DFT results

According to GGA-PBEsol, TiTaCr [Imma] has a heat of formation of -0.02 eV atom⁻¹.
At the HSE level, Cs4Ag2AsBi [Amm2] shows an atomic volume of 41.6 Å3/atom.
According to SG4, AgSbTe [Pnma] has a heat of formation of 0.06 eV atom⁻¹.
According to r²SCAN, In2Al4As5Sb [P3m1] (+0.5% biaxial strain in the (0001) plane) has a directional harmonic mean hole mass ⟨1/mh*⟩⁻¹ of 0.262 mₑ, an energy relative to the unstrained structure of 0.571 meV atom⁻¹ and a direction-averaged in-plane stress σip (positive for tension) of 0.719 GPa.
At the DFT-LDA level, MnCuZn6 [P4/mmm] (+3% biaxial strain in the (001) plane) shows a computed bandgap of 0.00 eV.
According to DFT-LDA, BiTeF [P63mc] has a computed minimum direct band gap of 1.340 eV.
According to HISS, V2CrMn [P4/mmm] has an atomic volume of 11.6 Å3/atom.
According to MS-B86bl, FeCo3Ni4 [Immm] (on the lattice of FePt3Ni4) has a net magnetic moment μ of 1.40 Bohr magnetons per atom.